First-principles data

According to PBE0-D3(BJ)//ωB97X-D3(BJ), the pre-reactive complex for the oxidative addition reaction CoCl₂ + NH₃ → CoH(NH₂)Cl₂ in the gas phase (spin quartet) (remark: not checked against measurements) has a H(298 K) − ΣH(free reactants, 298 K) of -116.7 kJ/mol. According to PW6B95-D3(BJ)//ωB97X-D3(BJ), an intermediate of the gas-phase silylation Rh(EtCp)(chd) + SiH4 → Rh(SiH3)(chd) + EtCpH (singlet, whose only reacting bonds are the old Rh-C and the new Rh-Si; EtCpH: 1-ethylcyclopentadiene, chd: 1,3-cyclohexadiene) (remark: not checked against measurements) has a H(298 K) − ΣH(free reactants, 298 K) of -13.2 kJ/mol. At the ωB97M-V//ωB97X-D3(BJ) level, the product complex of the gas-phase abstraction Ru(dmpd)2 + OH → Ru(CH3C(CH2)CHC(CH2)CH2)(dmpd) + H2O (doublet; dmpd: 2,4-dimethylpentadienyl) (remark: not checked against measurements) shows a H(298 K) − ΣH(free reactants, 298 K) of -114.0 kJ/mol. At the r2SCAN-D4//ωB97X-D3(BJ) level, an intermediate species in the vapor-phase ligand exchange of IrF₆ with BCl₃ producing IrClF₅ and BCl₂F (quartet, whose only reacting bonds are the old Ir-F and the new B-F) (remark: not checked against measurements; strong spin-orbit coupling is left out) shows a H(298 K) − ΣH(free reactants, 298 K) of 83.0 kJ/mol. At the PBE0-D3(BJ)//ωB97X-D3(BJ) level, the reactant complex of the gas-phase reaction Ru(tmm)(CO)2 + SiH(OSiH3)3 → RuH(Si(OSiH3)3)(tmm)(CO)2 (singlet; second reactant: a molecular model of a hydride; surface modeled: silica; tmm: trimethylenemethane) (remark: not checked against measurements) shows a H(298 K) − ΣH(free reactants, 298 K) of -128.0 kJ/mol. According to r2SCAN-D4//ωB97X-D3(BJ), the exit-channel complex of the gas-phase MoOF₄ + CH₃ → MoOF₃ + CH₃F abstraction (spin multiplicity 2) (remark: not checked against measurements) has a H(298 K) − ΣH(free reactants, 298 K) of -42.2 kJ/mol. According to PW6B95-D3(BJ)//ωB97X-D3(BJ), the pre-reaction complex of the gas-phase protolysis TiBr₄ + H₂O₂ → Ti(OOH)Br₃ + HBr (multiplicity: singlet) (remark: not checked against measurements) has a H(298 K) − ΣH(free reactants, 298 K) of -31.0 kJ/mol. At the r2SCAN-D4//ωB97X-D3(BJ) level, an intermediate species in the vapor-phase ligand exchange of YCl₃ with AlH₃ producing YHCl₂ and AlH₂Cl (S = 0, new bonds formed and old bonds not yet broken) (remark: not checked against measurements) shows a H(298 K) − ΣH(free reactants, 298 K) of -152.6 kJ/mol. At the ωB97M-V//ωB97X-D3(BJ) level, the reactant complex of the gas-phase ligand exchange Rh(CH2CHCH2)3 + AlH3 → RhH(CH2CHCH2)2 + AlH2(CH2CHCH2) (singlet) (remark: not checked against measurements) shows a H(298 K) − ΣH(free reactants, 298 K) of -66.5 kJ/mol. At the PBE0-D3(BJ)//ωB97X-D3(BJ) level, the reactant complex of the gas-phase abstraction Rh(EtCp)(chd) + H → Rh(cyclo[C(CHCH3)CHCHCHCH])(chd) + H2 (doublet; chd: 1,3-cyclohexadiene) (remark: not checked against measurements) shows a H(298 K) − ΣH(free reactants, 298 K) of -108.6 kJ/mol. According to r2SCAN-D4//ωB97X-D3(BJ), the reactant complex of the gas-phase abstraction Ru(PhEt)(chd) + OH → Ru(cyclo[CH2CHCHCHCHCH])(PhEt) + H2O (doublet; PhEt: ethylbenzene, chd: 1,3-cyclohexadiene) (remark: not checked against measurements) has a H(298 K) − ΣH(free reactants, 298 K) of -157.0 kJ/mol. At the r2SCAN-D4//ωB97X-D3(BJ) level, the post-abstraction complex for IrCl₃ + H → IrCl₂ + HCl (gas phase) (spin quartet) (remark: not checked against measurements; strong spin-orbit coupling is left out) shows a H(298 K) − ΣH(free reactants, 298 K) of -181.7 kJ/mol. At the PBE0-D3(BJ)//ωB97X-D3(BJ) level, the reactant complex for MoO₂Br₂ + cyclo[OSiH₂OSiH₂OSiH₂OSiH₂] → MoO₂(OSiH₂OSiH₂OSiH₂OSiH₂Br)Br in the gas phase (singlet; second reactant: a molecular model of a siloxane ring of four Si; surface modeled: silica) (remark: not checked against measurements) shows a H(298 K) − ΣH(free reactants, 298 K) of -26.7 kJ/mol. According to ωB97M-V//ωB97X-D3(BJ), the exit-channel complex of the gas-phase TiI₄ + CH₃ → TiI₃ + CH₃I abstraction (spin multiplicity 2) (remark: not checked against measurements) has a H(298 K) − ΣH(free reactants, 298 K) of -103.5 kJ/mol. According to r2SCAN-D4//ωB97X-D3(BJ), the complex formed by AlF₃ and SiH₃N(CH₃)₂ in the gas phase before they exchange ligands to produce Al(N(CH₃)₂)F₂ and SiH₃F (multiplicity: singlet) (remark: not checked against measurements) has a H(298 K) − ΣH(free reactants, 298 K) of -167.9 kJ/mol. According to PBE0-D3(BJ)//ωB97X-D3(BJ), the pre-reactive complex in the gas-phase insertion reaction of HfI₄ with SiCl₂ to give Hf(SiCl₂I)I₃ (multiplicity: singlet) (remark: not checked against measurements) has a H(298 K) − ΣH(free reactants, 298 K) of -50.1 kJ/mol.